Compound  Method  Remark  Activation barrier relative to the adsorbed reactant [eV]
dissociation of adsorbed COOH into adsorbed CO and OH on the Si-terminated NbSi2(10-12) surface  RPBE//rev-vdW-DF2  the surface itself rearranges  0.95
NH* → H* + N* on Al-terminated Al3Ti(110)  optB88-vdW//rev-vdW-DF2  the same calculation in rev-vdW-DF2 missed its lab check  1.33